DFT results

r²SCAN+rVV10//rev-vdW-DF2 predicts that HCOO on Ir(111) with 3.9 preadsorbed CO per nm² (supercell area of 1.03 nm²) (remark: the same calculation in rev-vdW-DF2 missed its lab check on clean surfaces) has a formation energy (against H2O(g), CH4(g) and H2(g)) of 1.23 eV and a change in adsorption energy from the clean surface (positive if weaker) of 0.10 eV.
rev-vdW-DF2 predicts that Ta(CH₃O)₂(NH₂)/ε-TaN(101̄1) (N-terminated surface) (remark: this method missed its lab check) has a formation energy (against Ta(s), CH4(g), H2O(g), NH3(g) and H2(g)) of -2.67 eV.
DFT-HSE06 gives a germanium vacancy close to the Ge(001)/SiO₂ interface (at a depth of 7.7 Å in the Ge from interface 1, site bound to 4 Ge, Fermi energy at the Ge valence band edge, Ge as reference state) (remark: one site in one model; not converged with the cell's size; not checked against measurements) a formation energy (charge +1) of 3.60 eV, a formation energy (charge 0) of 3.28 eV, a formation energy (charge -1) of 3.25 eV, a formation energy (charge -2) of 3.39 eV and a formation energy (charge -3) of 4.05 eV.
rev-vdW-DF2 gives CoH(PF₃)₃ adsorbed on the Co/Si termination of CoSi₂(110) (remark: this method missed its lab check) a formation energy (against Co(s), HF(g), PH3(g) and H2(g)) of -7.74 eV.
RPBE//rev-vdW-DF2 gives SiH2CH3 adsorbed on Si-terminated tetragonal MoSi2(112) precovered with 2.4 (CH3)3CN per nm² (1.65 nm² cell) (remark: the same calculation in rev-vdW-DF2 missed its lab check on clean surfaces) a formation energy (against CH4(g), SiH4(g) and H2(g)) of 0.92 eV.
RPBE//rev-vdW-DF2 gives SiHCl2 adsorbed on Co/Si-terminated CoSi(100) precovered with 4.3 PF3 per nm² (1.17 nm² cell) (remark: the same calculation in rev-vdW-DF2 missed its lab check on clean surfaces) a formation energy (against HCl(g), SiH4(g) and H2(g)) of -0.71 eV and a change in adsorption energy from the clean surface (positive if weaker) of 1.30 eV.
HISS gives oxygen interstitial close to the amorphous ZrO₂/amorphous Al₂O₃ interface (2.7 Å into the amorphous Al2O3 from interface 1, bonded to 1 Al + 1 O at charge +2, bonded to 2 Al + 1 Zr at charge -2, Fermi level at the VBM of amorphous ZrO2, against O2 molecules) (remark: one site in one model; not checked against measurements) a formation energy (charge +2) of -2.40 eV, a formation energy (charge +1) of -0.37 eV and a formation energy (charge 0) of 1.25 eV.
HISS gives an O vacancy near the HfO₂/Ga-terminated GaAs(001) interface (4.4 Å into the amorphous HfO2 from interface 2, the lower cation-terminated (001) face of GaAs against HfO2, at a site bonded to 3 Hf, Fermi level at the VBM of GaAs, against O2 molecules) (remark: one site in one model; not checked against measurements) a formation energy (charge +1) of 4.86 eV and a formation energy (charge 0) of 6.81 eV.
rev-vdW-DF2 gives Pt(CH₃)₂(CO)* on Pt(111) (remark: this method missed its lab check) a formation energy (against Pt(s), CH4(g), H2O(g) and H2(g)) of 2.41 eV.
rev-vdW-DF2 gives Rh(cod) adsorbed on Rh(100) (cod: 1,5-cyclooctadiene) (remark: this method missed its lab check) a formation energy (against Rh(s), CH4(g) and H2(g)) of 6.27 eV.
r²SCAN+rVV10//rev-vdW-DF2 predicts that Al(N(CH3)2)2Cp adsorbed on Al/Ru-terminated RuAl(110) (remark: the same calculation in rev-vdW-DF2 missed its lab check; an adsorbate's ring lies on the surface, and has nearly left its metal; the slab's lower magnetic state isn't used) has a formation energy (against Al(N(CH3)2)2Cp(g)) of -4.49 eV and a formation energy (against Al(s), CH4(g), NH3(g) and H2(g)) of 5.96 eV.
r²SCAN+rVV10 predicts that an interstitial H atom close to the interface of amorphous HfO₂ with single-layer WS₂ (0.4 Å into the monolayer WS2 from interface 2, bonded to 1 O at charge +1, bonded to 1 Hf at charge -1, Fermi level at the VBM of monolayer WS2, against H2 molecules) (remark: one site in one model; not checked against measurements) has a formation energy (charge +1) of -1.90 eV, a formation energy (charge 0) of 2.42 eV and a formation energy (charge -1) of 2.69 eV.
RPBE//rev-vdW-DF2 gives CH₃CHOH on Mo(110) with 10.7 preadsorbed CO per nm² (supercell area of 1.12 nm²) (remark: the same calculation in rev-vdW-DF2 missed its lab check on clean surfaces; includes a transfer of charge that depends on the cell, and is probably overstated) a formation energy (against CH4(g), H2O(g) and H2(g)) of 2.73 eV.
rev-vdW-DF2 predicts that atomic O adsorbed on Si-terminated tetragonal WSi2(112) precovered with 14.5 Si per nm² (1.24 nm² cell) (remark: this method missed its lab check on clean surfaces; the surface itself rearranges; the layer rearranges into a lower form than its reference; an adsorbed state may be short-lived; the search may have missed a lower arrangement of the layer) has a formation energy (against H2O(g) and H2(g)) of -1.55 eV and a change in adsorption energy from the clean surface (positive if weaker) of -0.60 eV.
HISS gives indium interstitial close to the amorphous HfO₂/amorphous In₃GaZn₂O₈ interface (5.3 Å into the amorphous HfO2 from interface 1, bonded to 6 O at charge +3, bonded to 1 Hf + 4 O at charge +1, Fermi level at the VBM of amorphous In3GaZn2O8, against tetragonal In) (remark: one site in one model; includes a wider rearrangement of the stack; the defect moves or rebonds away from this site; not converged with the cell's size; a hybrid's energy for a metal is a doubtful reference; not checked against measurements) a formation energy (charge +2) of -2.17 eV and a formation energy (charge +1) of 0.43 eV.
RPBE//rev-vdW-DF2 predicts that Ni(CH2CHCH2)Cp adsorbed on Ni-terminated δ-Ni2Si(100) (axes b < a < c) precovered with 4.8 I per nm² (supercell area of 1.05 nm²) (remark: the same calculation in rev-vdW-DF2 missed its lab check on clean surfaces) has a formation energy (against Ni(CH2CHCH2)Cp(g)) of 0.63 eV.